First-principles data

r2SCAN ΔSCF on r2SCAN+rVV10 geometries gives a Cl atom (bonded to Al; accepting an H bond from O; one of 2 alike) of intact adsorbed AlCl3 on non-crystalline HfO₂ carrying 6.7 OH per nm² of surface (coverage 0.84 per nm²) (remark: not checked against measurements; one small patch, and a learned potential made the glass; a bond of the surface opens) a core-level Cl 2p3/2 binding-energy shift (relative to Cl bonded to Al in gaseous AlCl3) of -2.29 eV, an initial-state part of the Cl 2p3/2 shift (relative to Cl bonded to Al in gaseous AlCl3) of -1.20 eV and a final-state (screening) part of the Cl 2p3/2 shift (relative to Cl bonded to Al in gaseous AlCl3) of -1.09 eV.
r2SCAN ΔSCF on r2SCAN+rVV10 geometries predicts that a Cl atom (in Cl3Ti; bonded to Ti, and to Ru of the surface; one of 3 alike) of reacted TiCl4 (split into Cl3Ti (on Al and Ru) and Cl (on Al and Ru)) on RuAl(110) (clean surface) (coverage 1.00 per nm²) (remark: not checked against measurements; other products may be lower) has a core-level Cl 2p3/2 binding-energy shift (relative to Cl bonded to Ti in gaseous TiCl4, after adding the adsorbate-free surface's work function) of -2.57 eV, an initial-state part of the Cl 2p3/2 shift (relative to Cl bonded to Ti in gaseous TiCl4, after adding the adsorbate-free surface's work function) of -0.23 eV and a final-state (screening) part of the Cl 2p3/2 shift (relative to Cl bonded to Ti in gaseous TiCl4, after adding the adsorbate-free surface's work function) of -2.34 eV.
PBEsol ΔSCF on r2SCAN+rVV10 geometries predicts that a Cl atom (bonded to Si) of intact adsorbed SiMe2Cl2 on bare Si(100) p(2×2) surface with tilted dimers (coverage 0.85 per nm²) (remark: not checked against measurements; at best metastable, as a reacted form is lower) has a core-level Cl 2p3/2 binding-energy shift (relative to Cl bonded to Si in gaseous SiMe2Cl2) of -0.21 eV.
r2SCAN ΔSCF on r2SCAN+rVV10 geometries gives a Cl atom (bonded to Hf, and to Cu of the surface) of intact adsorbed HfCp2Cl2 on bare Cu(111) slab (coverage 1.14 per nm²) (remark: not checked against measurements) a core-level Cl 2p3/2 binding-energy shift (relative to Cl bonded to Hf in gaseous HfCp2Cl2, after adding the adsorbate-free surface's work function) of -0.43 eV, an initial-state part of the Cl 2p3/2 shift (relative to Cl bonded to Hf in gaseous HfCp2Cl2, after adding the adsorbate-free surface's work function) of 1.62 eV and a final-state (screening) part of the Cl 2p3/2 shift (relative to Cl bonded to Hf in gaseous HfCp2Cl2, after adding the adsorbate-free surface's work function) of -2.05 eV.
PBEsol ΔSCF on r2SCAN+rVV10 geometries gives a Cl atom (in BCl2; bonded to B, and to Mo of the surface) of reacted BCl3 (split into BCl2 (on Mo and O) and Cl (on Mo)) on (110) surface of molybdenum with a 2×1 superstructure of oxygen in threefold hollows at half-monolayer coverage (coverage 0.89 per nm²) (remark: not checked against measurements; other products may be lower) a core-level Cl 2p3/2 binding-energy shift (relative to Cl bonded to B in gaseous BCl3, after adding the adsorbate-free surface's work function) of -1.54 eV.
PBEsol ΔSCF on r2SCAN+rVV10 geometries gives a Cl atom (bonded to Mo, and to 2 Ru of the surface) of intact adsorbed MoOCl4 on Ru(0001), with a quarter layer of O in hcp hollows (2×2) (coverage 0.99 per nm²) (remark: not checked against measurements; at best metastable, as a reacted form is lower) a core-level Cl 2p3/2 binding-energy shift (relative to Cl bonded to Mo in gaseous MoOCl4, after adding the adsorbate-free surface's work function) of -1.59 eV.
RPBE ΔSCF on r2SCAN+rVV10 geometries predicts that a Cl atom (bonded to 3 W of the surface; one of 2 alike) of reacted AlCl3 (split into AlCl (on W) and 2 × Cl (on W)) on bare W(110) (coverage 0.88 per nm²) (remark: not checked against measurements; other products may be lower) has a core-level Cl 2p3/2 binding-energy shift (relative to Cl bonded to Al in gaseous AlCl3, after adding the adsorbate-free surface's work function) of -1.99 eV.
PBEsol ΔSCF on r2SCAN+rVV10 geometries predicts that a Cl atom (bonded to Ta; Cl-Ta 2.25 Å) of intact adsorbed TaCl5 on amorphous SiO2 with 4.1 Si-CH3 per nm² (coverage 0.69 per nm²) (remark: not checked against measurements; one small patch, and a learned potential made the glass) has a core-level Cl 2p3/2 binding-energy shift (relative to Cl bonded to Ta in gaseous TaCl5, 2.27 Å from its heavy neighbour) of -1.40 eV.
RPBE ΔSCF on r2SCAN+rVV10 geometries predicts that a Cl atom (bonded to Ta; Cl-Ta 2.27 Å) of intact adsorbed TaCl5 on bare Pnma-NiSi(010) (shortest cell edge along b) (coverage 0.89 per nm²) (remark: not checked against measurements; the thin slab distorts; the surface is metastable, as it has a lower form; at best metastable, as a reacted form is lower) has a core-level Cl 2p3/2 binding-energy shift (relative to Cl bonded to Ta in gaseous TaCl5, 2.32 Å from its heavy neighbour, after adding the adsorbate-free surface's work function) of -1.97 eV.
HSE06 ΔSCF on r2SCAN+rVV10 geometries gives a Cl atom (bonded to Hf, and to Al of the surface; Cl-Hf 2.59 Å, Cl-surface Al 2.27 Å; one of 2 alike) of intact adsorbed HfCl4 on clean α-Al₂O₃(0001) slab (coverage 0.73 per nm²) (remark: not checked against measurements; at best metastable, as a reacted form is lower) a core-level Cl 2p3/2 binding-energy shift (relative to Cl bonded to Hf in gaseous HfCl4) of -1.52 eV.
PBEsol ΔSCF on r2SCAN+rVV10 geometries predicts that a Cl atom (bonded to Ga of the surface) of reacted SiH2Cl2 (split into ClH2Si (on Ga and N) and Cl (on Ga)) on bare GaN(10-10) (coverage 1.01 per nm²) (remark: not checked against measurements; other products may be lower) has a core-level Cl 2p3/2 binding-energy shift (relative to Cl bonded to Si in gaseous SiH2Cl2) of -2.65 eV.
PBEsol ΔSCF on r2SCAN+rVV10 geometries gives a Cl atom (in Cl4Mo; bonded to Mo, and to Ti of the surface; one of 4 alike) of the adsorbed product of the step MoCl5 → MoCl4* + Cl* on TiN(100) (clean surface) (coverage 0.86 per nm²) (remark: not checked against measurements; the product may have lower forms) a core-level Cl 2p3/2 binding-energy shift (relative to Cl bonded to H in gaseous HCl, after adding the adsorbate-free surface's work function) of -5.58 eV.
PBEsol ΔSCF on r2SCAN+rVV10 geometries predicts that a Cl atom (in Cl3Zr; bonded to Zr) of the adsorbed product of the step N-H* + ZrCl4 → N-ZrCl3* + HCl on β-Si₃N₄(0001) slab terminated by 6.0 NH₂ and 6.0 NH per square nanometer of surface (coverage 0.67 per nm²) (remark: not checked against measurements; the product may have lower forms) has a core-level Cl 2p3/2 binding-energy shift (relative to Cl bonded to Zr in gaseous ZrCl4) of -3.93 eV.
r2SCAN ΔSCF on r2SCAN+rVV10 geometries predicts that a Cl atom (in Cl4Si2; bonded to Si; Cl-Si 2.03 Å; one of 2 alike) of reacted Si2Cl6 (split into Cl4Si2 (on O and Zr) and 2 × Cl (on Zr)) on bare monoclinic ZrO2(-111) (coverage 0.75 per nm²) (remark: not checked against measurements; other products may be lower) has a core-level Cl 2p3/2 binding-energy shift (relative to Cl bonded to Si in gaseous Si2Cl6) of -1.03 eV, an initial-state part of the Cl 2p3/2 shift (relative to Cl bonded to Si in gaseous Si2Cl6) of -0.13 eV and a final-state (screening) part of the Cl 2p3/2 shift (relative to Cl bonded to Si in gaseous Si2Cl6) of -0.90 eV.
HSE06 ΔSCF on r2SCAN+rVV10 geometries gives a Cl atom (bonded to Al; one of 3 alike) of intact adsorbed AlCl3 on Si₀.₅Ge₀.₅(100)(2×1) surface with one hydrogen atom bonded to each end of every dimer (coverage 0.82 per nm²) (remark: not checked against measurements; one random arrangement of the alloy) a core-level Cl 2p3/2 binding-energy shift (relative to Cl bonded to Al in gaseous AlCl3) of -2.62 eV.
r2SCAN ΔSCF on r2SCAN+rVV10 geometries gives a Cl atom (bonded to Al, and to Ir of the surface) of intact adsorbed AlCl3 on Ir(111), with a quarter layer of O in fcc hollows (2×2) (coverage 0.98 per nm²) (remark: not checked against measurements) a core-level Cl 2p3/2 binding-energy shift (relative to Cl bonded to Al in gaseous AlCl3, after adding the adsorbate-free surface's work function) of -2.23 eV, an initial-state part of the Cl 2p3/2 shift (relative to Cl bonded to Al in gaseous AlCl3, after adding the adsorbate-free surface's work function) of 0.67 eV and a final-state (screening) part of the Cl 2p3/2 shift (relative to Cl bonded to Al in gaseous AlCl3, after adding the adsorbate-free surface's work function) of -2.90 eV.
r2SCAN ΔSCF on r2SCAN+rVV10 geometries predicts that a Cl atom (bonded to Ga of the surface) of reacted SiHCl3 (split into Cl2HSi (on O) and Cl (on Ga)) on non-crystalline InGaZnO₄ carrying 6.9 OH per nm² of surface (coverage 0.86 per nm²) (remark: not checked against measurements; one small patch, and a learned potential made the glass; the surface is metastable, as it has a lower form; other products may be lower) has a core-level Cl 2p3/2 binding-energy shift (relative to Cl bonded to Si in gaseous SiHCl3) of -3.08 eV, an initial-state part of the Cl 2p3/2 shift (relative to Cl bonded to Si in gaseous SiHCl3) of -1.78 eV and a final-state (screening) part of the Cl 2p3/2 shift (relative to Cl bonded to Si in gaseous SiHCl3) of -1.30 eV.
RPBE ΔSCF on r2SCAN+rVV10 geometries gives a Cl atom (bonded to Mo, and to Al of the surface; Cl-Mo 2.46 Å, Cl-surface Al 2.31 Å; one of 2 alike) of intact adsorbed MoOCl4 on NiAl(110) (clean surface) (coverage 1.08 per nm²) (remark: not checked against measurements; may be in another magnetic state; at best metastable, as a reacted form is lower) a core-level Cl 2p3/2 binding-energy shift (relative to Cl bonded to Mo in gaseous MoOCl4, after adding the adsorbate-free surface's work function) of -2.36 eV.